Simulation summary

crystal & case & theory & remark & electric quadrupole interaction constant C_Q(⁶⁷Zn) [MHz] \\
\hline
am-InGaZnO$_4$ & Zn atom (bonded to 5 O; to 4 O without the defect; 3.84 Å from the defect) at an O vacancy holding one H (charge +1; as H on metal; the missing O was bonded to 1 In, 1 Ga and 2 Zn; nearest metals Ga at 1.9 Å, In at 2.3 Å, Zn at 2.6 Å, Zn at 3.1 Å and In at 3.6 Å) & HSE06 on r2SCAN geometries & such values missed their lab check; a learned potential made the glass; includes a lasting rearrangement of the glass & -22.4 \\